{"compound": "•N≡Si2Ga dangling bond with an added F, near the interface of Si3N4 on polar-face Al0.25Ga0.75N", "system": "1.3 Å into the amorphous Si3N4 from interface 1, the metal face, (0001), of Al0.25Ga0.75N against Si3N4", "method": "HISS", "remark": "one site in one model; shallow levels aren't counted; a lower structure may be missing; the passivant also bonds to other atoms; the passivant doesn't stay bonded at the defect; the defect moves or rebonds away from this site", "stable charge with the Fermi level at the VBM of Al0.25Ga0.75N [e]": 0.00, "stable charge with the Fermi level at the CBM of Al0.25Ga0.75N [e]": -2}